Simulation summary

We ran PBEsol on HSE06 geometries on a Fᵢ-V_Si pair in c-elemental silicon (charge -1, spin 1, about C3v symmetry, nucleus: F with 1 Si at 1.63 Å, part of the defect, 2.82 Å from the atom with the most spin) and found that its Voronoi atomic spin population ρ is 0.046 electrons. When a V_Si-C_Si pair in 4H-carborundum [P6₃mc, no. 186] (4H polytype, charge -1, spin 3/2, on the hexagonal site of Si and the quasi-cubic site of Si, about Cs symmetry, nucleus: Si with 4 C at 1.82 to 1.90 Å, 3.79 Å from the atom with the most spin, mean of 2 alike) is calculated with r²SCAN on HSE06 geometries, the Voronoi atomic spin population ρ is 0.003 electrons.